Simulation summary

With r2SCAN+SOC, we obtain for LuHf3Pd4 (space group Cm) (remark: doubtful: it includes the strain energy of another functional's geometry) an excess enthalpy over a mechanical mixture of Cmcm LuPd and Cmcm HfPd of 13.78 meV per atom.